First-principles data

formula  symmetry  case  theory  remark  result
Ta2SSe3  R3m  sheet, 2 layers  DFT (LDA)  -  average DOS within approximately ±0.2 eV of the Fermi level 0.769 states/eV per atom
MnP-type PtGe  -  (001) surface, 9.2 Å film  DFT (LDA)  doubtful  average DOS within approximately ±0.2 eV of the Fermi level 0.477 states/eV per atom
Ru2PAs  Pmc2_1  (010) surface, 6.5 Å film  vdW-DF-cx  -  average DOS within approximately ±0.2 eV of the Fermi level 0.601 states/eV per atom
Pd2SnGe  Pmn2_1  -  DFT-PBEsol  -  average DOS within approximately ±0.2 eV of the Fermi level 0.235 states/eV per atom
W2CoNi  Pmmm  (110) surface, 8.6 Å film  AM05  -  average DOS within approximately ±0.2 eV of the Fermi level 0.986 states/eV per atom
FeB-type HfSi  Pnma  (010) surface, 5.6 Å film  DFT-PBEsol  -  average DOS within approximately ±0.2 eV of the Fermi level 0.392 states/eV per atom
CrMoCN  P3m1  -  vdW-DF-cx  doubtful  average DOS within approximately ±0.2 eV of the Fermi level 0.490 states/eV per atom; average v_F 4.126 10⁵ m/s
AlCu  C2/m  -  DFT (LDA)  -  average DOS within approximately ±0.2 eV of the Fermi level 0.345 states/eV per atom
face-centered cubic Pd  -  (111) surface, 4.5 Å film  DFT-PBEsol  -  average DOS within approximately ±0.2 eV of the Fermi level 2.383 states/eV per atom
TiReSi  P-62m  (10-10) surface, 13.7 Å film  DFT-PBE  -  average DOS within approximately ±0.2 eV of the Fermi level 0.567 states/eV per atom
ZrTiSe4  P2/m  sheet, 3 layers  DFT (LDA)  doubtful  average DOS within approximately ±0.2 eV of the Fermi level 0.200 states/eV per atom
HfTa2C3  P-3m1  (10-10) surface, 8.3 Å film  DFT-PBEsol  -  average DOS within approximately ±0.2 eV of the Fermi level 0.353 states/eV per atom
InPb  R-3m  (11-20) surface, 10.5 Å film  DFT-PBE  -  average DOS within approximately ±0.2 eV of the Fermi level 0.503 states/eV per atom
BaSb2  C2/m  (010) surface, 7.7 Å film  DFT-PBE  -  average DOS within approximately ±0.2 eV of the Fermi level 0.574 states/eV per atom
Ta  Im-3m  (110) surface, 21.1 Å film  PW91  -  average DOS within approximately ±0.2 eV of the Fermi level 1.337 states/eV per atom
LiCoAs  P4/nmm  -  DFT-PBEsol  -  average DOS within approximately ±0.2 eV of the Fermi level 0.794 states/eV per atom
CuAl5  P2/m  (001) surface, 20.0 Å film  PW91  -  average DOS within approximately ±0.2 eV of the Fermi level 0.371 states/eV per atom
TaNbC  P3m1  (11-20) surface, 6.2 Å film  DFT-PBEsol  -  average DOS within approximately ±0.2 eV of the Fermi level 0.936 states/eV per atom
TiVO4  Cmmm  -  AM05  -  average DOS within approximately ±0.2 eV of the Fermi level 0.469 states/eV per atom; spin polarisation near the Fermi level 96.41 %; maximum site-projected spin moment 0.901 μB
MoCrSi2  P2_1  (001) surface, 14.1 Å film  r2SCAN+rVV10  -  average DOS within approximately ±0.2 eV of the Fermi level 0.767 states/eV per atom
BaSi2  -  (11-20) surface slab, about 10 Å thick  DFT (LDA)  -  average DOS within approximately ±0.2 eV of the Fermi level 0.319 states/eV per atom
FePTe3  C2/m  -  optB86b-vdW  doubtful  average DOS within approximately ±0.2 eV of the Fermi level 0.590 states/eV per atom
RuIrGeSi  P4mm  (110) surface, 10.3 Å film  DFT (LDA)  -  average DOS within approximately ±0.2 eV of the Fermi level 0.505 states/eV per atom
Fe3Ni2  C2/m  (100) surface, 5.8 Å film  DFT-PBE  -  average DOS within approximately ±0.2 eV of the Fermi level 1.112 states/eV per atom; spin polarisation near the Fermi level -66.29 %; maximum site-projected spin moment 2.729 μB